Calculated properties

r²SCAN on r²SCAN+rVV10 geometries predicts that an O atom (bonded to H and Si, and to Hf of the surface; donating an H bond to O) of intact adsorbed SiMe3(OH) on hydroxylated monoclinic HfO₂ (-111) facet with 2.3 terminal OH and 2.3 μ-OH groups per nm² (surface concentration Γ = 0.76 nm⁻²) has an atoms-in-molecules (AIM) charge on O in the ground state of -1.51 e, a Bader charge on core-ionised O, counting the hole's positive charge of -0.90 e and a gain in QTAIM electron population of the adsorbate due to the core hole (exaggerates the charge transfer) of 0.18.